Simulation summary

H6InGaN2F6 [Cm] | PBEsol+D3(BJ) | average electron effective mass: 0.56 m₀
AlSiS3 [P-31m] | DFT (LDA) | average electron effective mass: 0.43 m₀
Rb4CuAu3O8 [Cm] | DFT (r2SCAN) | average electron effective mass: 2.61 m₀
IrSiTe [P21/c] | DFT (PBEsol) (remark: doubtful) | average electron effective mass: 0.83 m₀
PbO [P63mc], sheet, 4 layers | TASK | average electron effective mass: 0.59 m₀
Sr6TiMnSn2O14 [Amm2] | DFT (r2SCAN) | average electron effective mass: 0.50 m₀
CuAlSeS [Cc] | MS2 | average electron effective mass: 0.19 m₀
W2Mo3S6Se4 [Cm] | r2SCAN+D3(BJ) (remark: doubtful) | average electron effective mass: 0.68 m₀
hexagonal SrNiO3 [P63/mmc] | TM | average electron effective mass: 1.28 m₀
PbCd2ZnSe4 [Cm] | r2SCAN+SOC | average electron effective mass: 0.20 m₀
Nb3VO10 [Pm] | rVV10 | average electron effective mass: 2.12 m₀
TaVP2O10 [P4mm] | mBJ (remark: doubtful) | average electron effective mass: 3.13 m₀
alpha-SnSe, freestanding sheet, 3-layer slab | MS2 | average electron effective mass: 0.17 m₀
Y3In3Se2S4 [P1] | DFT (r2SCAN) (remark: doubtful: this method may have relaxed the cell to another structure than the given one) | average electron effective mass: 0.47 m₀
AlHfNbO6 [P4_2nm] | r2SCAN+rVV10 | average electron effective mass: 1.26 m₀
CsBeCl3 [C2/m] | r2SCAN+D3(BJ) | average electron effective mass: 0.43 m₀